Calculated properties

- SiH2Br2/Mo(321) adsorption system: r2SCAN+rVV10//rev-vdW-DF2 (remark: the same calculation in rev-vdW-DF2 missed its lab check; some starts fell apart, so it may be short-lived) adsorption energy, with more negative values meaning stronger binding -1.14 eV, E_f [HBr(g)/SiH4(g)/H2(g) reference] -2.74 eV
- hydroxylated monoclinic ZrO2(-111), with 4.5 bridging OH per nm², reaction O-H* + InMe3 → O-InMe2* + CH4 (first ligand exchange), slab area 1.33 nm² per cell: RPBE//r2SCAN+rVV10 (remark: r2SCAN+rVV10 missed its lab check on barriers) E_act (adsorbed reactants → TS) 0.47 eV, barrier height measured from the separated reactants 0.57 eV, ΔE‡_rev (adsorbed products → TS) 1.74 eV, overall barrier for reaction and desorption, taken as the largest uphill energy difference from any earlier to any later state 0.57 eV
- amorphous InGaZnO4 (cooled at 270 K/ps), O atom (bonded to 1 In and 3 Zn at 1.97 to 2.20 Å), defect-free, quenched sample 4: HSE06 on r2SCAN geometries (remark: such values missed their lab check; a learned potential made the glass) ¹⁷O quadrupole coupling constant (C_Q) 2.17 MHz
- bulk MnCl2 (R-3m), etch reaction MnCl2(s) + PMe3(g) → MnCl2(PMe3)(g): rev-vdW-DF2//r2SCAN+rVV10 (remark: only r2SCAN+rVV10 has a lab check's verdict) overall reaction energy per removed atom 0.84 eV
- isolated system of one neutral carbon atom and one neutral barium atom, lowest electronic state obtained, classical binary collision, repulsive part of the potential only, energy in the centre-of-mass frame: scalar-relativistic PBE0 (remark: not checked against measurements) MTCS at 100 eV 3.01 Å², MTCS at 300 eV 1.73 Å², MTCS at 1000 eV 0.808 Å², MTCS at 3000 eV 0.352 Å²
- Hf0.25Zr0.75O2 (Pca2₁) doped with Ge at 6.25% of the cation sublattice, stress-free boundary conditions, one quasirandom Zr23Hf7Ge2O64 simulation cell, whole-cell polarization switching that swaps polar and spacer layers: PBEsol (remark: the same calculation in r2SCAN+rVV10 missed its lab check; another path to the same state is lower; real films switch at far lower fields) homogeneous-switching coercive field from the path's steepest slope, forward 11.0 MV/cm, intrinsic coercive field for backward switching, from the steepest slope of the energy path 11.3 MV/cm
- the product complex of the gas-phase ligand exchange Ti(CH3)Cl3 + AlH3 → TiHCl3 + AlH2(CH3), singlet: PBE0-D3(BJ)//ωB97X-D3(BJ) (remark: not checked against measurements) relative enthalpy at 298 K (vs. separated reactants) -101.3 kJ mol⁻¹
- perovskite SrTiO3 with 1 N for O and 1 F for O in 8 formula units, lowest arrangement found, stress-free, space group P1, pseudocubic axes a ≤ b ≤ c: r2SCAN+rVV10 (remark: not checked against measurements; functionals disagree on how polar it is; its symmetry isn't settled; omits the quantum motion that keeps real SrTiO3 non-polar; includes local shifts around the defects) average polar displacement of Ti along a 0.014 Å, average polar shift of Ti in the b direction 0.007 Å, avg. Ti polar shift ∥ c 0.062 Å
- Ge substituting for one Si atom at a depth of 4.4 Å in Si-terminated tetragonal WSi2(112): BEEF-vdW on rescaled rev-vdW-DF2 geometries (remark: the same calculation in rev-vdW-DF2 missed its lab check on pure metals) substitutional energy of Ge at the Si site (μ_Ge and μ_Si from the pure solids) 0.76 eV
- 4H-SiC (P63mc), complex of a C antisite on the Si site and Mg at the Si position, 4H polytype, charge 0, C1 but nearly Cs symmetry, local vibrational mode: the 3rd highest of 4, mostly of atoms other than the defect's C, in a phonon gap: HSE06 at r2SCAN's lattice (remark: its lab check passed, but had no case like this; the ground state's spin is unsure) harmonic vibrational frequency 686 cm⁻¹
- decomposition of surface-bound IrHCl2 to surface-bound IrCl2 and hydrogen adatom on Ir(111): rev-vdW-DF2 Ir–H distance in the transition state, breaking bond 2.56 Å, modulus of the imaginary harmonic frequency of the transition structure on a rigid slab 61 cm⁻¹, net atomic Bader charges summed over the adsorbate in the transition state -0.24 e, zero-point vibrational energy correction to the forward reaction barrier -0.03 eV
- gaseous Ta(O)H2⁻, anion of: dihydridooxotantalum: ωB97M-V//ωB97X-D3(BJ) (remark: a ground state's spin is unsure; spin-contaminated) 2S+1 (ground state) 1